Simulation summary

Q: What does optB88-vdW//rev-vdW-DF2 give for *AlClF → *AlCl + *F on the Al/Ir-terminated IrAl(110) facet (remark: the same calculation in rev-vdW-DF2 missed its lab check)?
A: The activation energy from the adsorbed reactant is 1.04 eV.

Task: estimate the r2SCAN+rVV10//rev-vdW-DF2 result for the reaction CF3C(O)O* → CF2C(O)O* + F* on Rh(211) (remark: the same calculation in rev-vdW-DF2 missed its lab check; the energy of spin polarization is rev-vdW-DF2's; the slab's lower magnetic state isn't used).
Answer: activation energy from the adsorbed reactant 1.40 eV